Simulation summary

## zinc-blende InAs
DFT (PBEsol) results
lattice parameter a: 6.092 angstrom
volumetric mass density: 5.575 g/cc
average nearest-neighbour interatomic distance: 2.638 angstrom
shortest interatomic distance: 2.638 angstrom
measured: a = 6.058 Å (298 K), density = 5.66 g/cm³ (given as specific gravity)

## Au5Ca in F-43m
DFT (PBEsol) results
lattice parameter a: 7.720 angstrom
measured: a = 7.747 Å (C15b)

## GeSiS4 in I-4, As substitutional on S (As_S), 1 in 20
DFT (PBEsol) results
lattice parameter a: 5.501 angstrom
c-axis length: 8.948 angstrom
⟨dNN⟩ (dopant site, 2-fold coordination): 2.396 angstrom
per-atom volume change ΔV/V0: -0.035 %

## Y2Ca2CAs2 in P-6m2
DFT (PBEsol) results
lattice parameter a: 4.161 angstrom
c-axis length: 11.76 angstrom

## Nb3In in Pm-3n
DFT (PBEsol) results
lattice parameter a: 5.259 angstrom
volumetric mass density: 8.986 g/cc
average nearest-neighbour interatomic distance: 2.707 angstrom
average distance from In to its 12 nearest neighbors: 2.940 angstrom
measured: a = 5.303 Å (A15)

## BiSbS3 in P2_1/m
PBE+D3(BJ) results
lattice parameter a: 6.903 angstrom
lattice parameter b: 3.944 angstrom
c-axis length: 9.394 angstrom
volumetric mass density: 5.720 g/cc
average nearest-neighbour interatomic distance: 2.666 angstrom
interaxial angle β in the conventional cell: 104.2 °

## In2CdSe4 in I-42m
DFT (PBEsol) results
lattice parameter a: 5.764 angstrom
c-axis length: 11.74 angstrom
volumetric mass density: 5.601 g/cc
average nearest-neighbour interatomic distance: 2.612 angstrom
shortest interatomic distance: 2.605 angstrom
measured: In2CdSe4 (tetragonal pseudocubic, P-42m): density = 5.54 g/cm³

## cubic Laves phase Cu2Mg
DFT (LDA) results
lattice parameter a: 6.854 angstrom
volumetric mass density: 6.247 g/cc
average nearest-neighbour interatomic distance: 2.563 angstrom
average distance from Cu to its 6 nearest neighbors: 2.423 angstrom
measured: a = 7.027 Å (C15 Cu2Mg type), density = 5.76 g/cm³ (single crystal, 298 K)

## NaSb2 in Fd-3m
DFT (r2SCAN) results
lattice parameter a: 8.977 angstrom

## Nb6AlSb in Pm-3, Pb substituting for Al, 12.5% Pb
DFT (PBEsol) results
lattice parameter a: 5.203 angstrom
⟨dNN⟩ (dopant site, 12-fold coordination): 2.990 angstrom
per-atom volume change ΔV/V0: 0.618 %

## C40 VSi2 in P6_222
DFT (PBEsol) results
lattice parameter a: 4.521 angstrom
c-axis length: 6.322 angstrom
volumetric mass density: 4.767 g/cc
average nearest-neighbour interatomic distance: 2.472 angstrom
shortest interatomic distance: 2.465 angstrom
measured: a = 4.56, c = 6.36 Å (C40), density = 4.71 g/cm³ (CrSi2 type, X-ray density)

## Al3In in P6_3/mmc
DFT (PBE) results
lattice parameter a: 5.925 angstrom
c-axis length: 5.141 angstrom
volumetric mass density: 4.159 g/cc
average nearest-neighbour interatomic distance: 2.887 angstrom
shortest interatomic distance: 2.862 angstrom

## TiZr2HfN4 in Pmm2
DFT (r2SCAN) results
lattice parameter a: 3.175 angstrom
lattice parameter b: 4.502 angstrom
c-axis length: 6.358 angstrom

## Ga2In2As3Sb in R3m
DFT (PBEsol) results
lattice parameter a: 4.233 angstrom
c-axis length: 41.73 angstrom

## Sb4Se3Te3 in P-1, P substitutional on Se (P_Se) (6-fold site), 1 in 9
PBE+D3(BJ) results
lattice parameter a: 4.108 angstrom
lattice parameter b: 7.073 angstrom
c-axis length: 10.01 angstrom
⟨dNN⟩ (dopant site, 6-fold coordination): 2.879 angstrom
per-atom volume change ΔV/V0: -1.898 %

## CuPt-type Ga2AsSb
DFT (PBEsol) results
lattice parameter a: 4.168 angstrom
c-axis length: 20.44 angstrom